Compound & Symmetry & System & Theory & Remark & Result & experimental value \\
\hline
MgRuGa intermetallic & - & (110) surface slab, ca. 14 Å thick, outermost gallium exchanged for tin & DFT (PBEsol) & - & average distance from each atom to its closest neighbor 2.584 Å; distance between the outermost atomic planes 11.86 Å; distance from a substituted site to the nearest host atom in the film 2.665 Å & - \\
alpha-PbO$_2$ & Pbcn & hydrogen substituting for oxygen, substituted fraction x = 1/16 & TM & - & calculated maximum bandgap in the neighbourhood of the Fermi energy 0.356 eV; calculated energy gap between occupied and unoccupied states 0.000 eV & undoped PbO2 (β, P42/mnm): optical gap = 1.7 eV \\
Pd5Ni & P4/mmm & (101) surface, 5.3 Å film & WC & doubtful: it includes the strain energy of another functional's geometry & E$_{surf}$ 2.13 J/m2 & - \\
NbMo$_{15}$ intermetallic & Pm$\bar{3}$m & neutral boron in an interstitial position, 32-atom supercell & DFT (PBEsol) & - & mean density of states in a window of roughly ±0.4 eV centred on E$_F$ 0.637 states/eV per atom & - \\
nickel zirconium germanide Ni$_2$ZrGe$_2$ & I4/mmm & - & DFT (PBEsol) & - & bulk modulus B$_0$ 165 GPa & - \\
Rb2PbSnGeSe4 & Cm & - & DFT-LDA & doubtful: it includes the strain energy of another functional's geometry & ΔH$_{mix}$ relative to Rb$_2$PbSn$_2$Se$_4$ (C2/m) and Rb$_2$PbGe$_2$Se$_4$ (C2/m) -3.919 meV per atom & - \\
V$_2$CrMn intermetallic & P4/mmm & - & r2SCAN+SOC & - & mean density of states in a window of roughly ±0.4 eV centred on E$_F$ 0.610 states/eV per atom & - \\
langasite-type Sr$_3$Al$_3$Si$_2$NbO$_{14}$ & - & - & DD-PBE0 & - & median photon energy of the optical transitions 13.74 eV & - \\
Ta$_3$WIr$_4$ intermetallic & Pmmm & palladium substituting for iridium (next to 4 Ir, 6 Ta and 2 W), substituted fraction x = 1/16 & DFT (PBEsol) & - & mean density of states in a window of roughly ±0.4 eV centred on E$_F$ 0.636 states/eV per atom & - \\
Au$_4$Ag$_2$Li$_3$ intermetallic & C2/m & - & r2SCAN+D4+SOC & doubtful: it includes the strain energy of another functional's geometry & enthalpy of formation -0.33 eV/atom & - \\
CaMg$_2$Cu$_2$ intermetallic & Cmc2$_1$ & - & HSE06 hybrid DFT & doubtful: it includes the strain energy of another functional's geometry & enthalpy of formation -0.08 eV/atom & - \\
iron silicide Fe$_5$Si & P2/m & - & r2SCAN meta-GGA & - & magnetic moment 1.93 μB per atom & - \\
Ag$_5$Al$_2$ intermetallic & I4/mmm & (110) surface, 10.8 Å thick layer & HSE06 hybrid DFT & doubtful: it includes the strain energy of another functional's geometry & E$_{surf}$ 0.91 J/m2 & - \\
rubidium copper zirconium sulfide Rb$_2$Cu$_2$ZrS$_4$ & C2/m & (010) surface, 7.6 Å thick layer & DFT-LDA & - & calculated electronic band gap 1.37 eV & - \\
Hf$_4$AuGeN$_2$ & P$\bar{6}$m2 & (11$\bar{2}$0) surface, 8.0 Å thick layer & HSE06 hybrid DFT & doubtful: it includes the strain energy of another functional's geometry & E$_{surf}$ 1.85 J/m2 & - \\
beryllium zinc tin arsenide BeZnSn$_2$As$_4$ & I$\bar{4}$ & - & HSE06 hybrid DFT & - & calculated lowest direct band-gap energy E$_{dir}$ 1.150 eV; direction-averaged hole mass m$_h$ (harmonic mean) 0.150 m0 & - \\
Ca$_2$Ni intermetallic & Pnma & - & r2SCAN meta-GGA & - & average volume per atom 29.1 Å3/atom & - \\
ZrTiIr$_2$Co$_2$Zn$_2$ & P$\bar{4}$m2 & tantalum substituting for zirconium, substituted fraction x = 1/4 & SevenNet-l3i5 (machine-learned potential) & - & substitution energy 0.12 eV & - \\
cadmium mercury sulfide Cd$_4$HgS$_5$ & Imm2 & (100) surface, 8.3 Å thick layer & DFT (PBEsol) & - & ionization energy 5.89 eV & - \\
TaRh intermetallic & P4/nmm & hafnium substituting for tantalum, substituted fraction x = 1/16 & r2SCAN meta-GGA & - & lattice parameter a 3.265 Å; unit-cell edge length c 6.045 Å; doped-site bond distance d$_{avg}$, averaged over the 14 nearest neighbours 2.982 Å; ΔV/V (per-atom volumes) 0.543 % & - \\
6R-TaS$_2$ & R3m & carbon substituting for sulfur (site 3 of 4), substituted fraction x = 1/16 & r2SCAN+D3(BJ) & - & lattice parameter a 3.353 Å; unit-cell edge length c 36.02 Å; doped-site bond distance d$_{avg}$, averaged over the 3 nearest neighbours 2.031 Å; ΔV/V (per-atom volumes) 1.464 % & - \\
BaIrSbO$_6$ & P312 & (11$\bar{2}$0) surface, 5.3 Å thick layer & GAM & doubtful: it includes the strain energy of another functional's geometry & E$_{surf}$ 0.68 J/m2 & - \\
AgNO$_3$ & P2$_1$2$_1$2 & (001) surface, 10.2 Å thick layer & HSE06 hybrid DFT & - & ionization energy 7.74 eV & - \\
PtZnAg$_7$ intermetallic & Imm2 & - & PET-OMat-S (machine-learned potential) & - & enthalpy of formation -0.04 eV/atom & - \\
CaOBr & - & tellurium substituting for bromine in a sheet, substituted fraction x = 1/8 & MACE-MPA-0 (machine-learned potential) & - & substitution energy 2.69 eV & - \\
LaPdGaAl$_2$ intermetallic & - & (100) surface slab, t$_{film}$ ≈ 9 Å, surface ∥ parent {100}_tet & PBEsol+DMFT & - & largest paramagnetic-state d-shell local moment at long times 0.000 μB; max. d-shell μ$_{inst}$ 0.698 μB; quasiparticle mass renormalisation 1.002 & - \\
Y$_2$O$_2$BrI & P4mm & 2D slab, number of layers: 2 & HSE06+D3 & - & average distance from each atom to its closest neighbor 2.571 Å; distance between the outermost atomic planes 14.85 Å; mean interlayer spacing ⟨d⟩ 9.061 Å & - \\
RhIn$_2$ intermetallic & P$\bar{6}$2m & - & r2SCAN meta-GGA & - & lattice parameter a 7.399 Å; unit-cell edge length c 3.634 Å; ρ 9.617 g/cm^3; average distance from each atom to its closest neighbor 2.772 Å; shortest interatomic distance d$_{min}$ 2.699 Å & - \\
Ba$_4$Mg$_2$RhCu intermetallic & P$\bar{6}$m2 & - & DFT (PBEsol) & - & mean density of states in a window of roughly ±0.4 eV centred on E$_F$ 0.873 states/eV per atom & - \\
AuAg$_2$In intermetallic & I$\bar{4}$m2 & (100) surface, 6.3 Å thick layer & HISS & - & mean density of states in a window of roughly ±0.2 eV centred on E$_F$ 0.244 states/eV per atom & - \\
Ge$_3$SiC$_4$ & Cm & (010) surface, 13.0 Å thick layer & MACE-MPA-0 (machine-learned potential) & - & E$_{surf}$ 0.56 J/m2 & - \\
NbWMo$_2$ intermetallic & F$\bar{4}$3m & (110) surface, 9.0 Å thick layer & HSE06 hybrid DFT & doubtful & WF 4.62 eV & - \\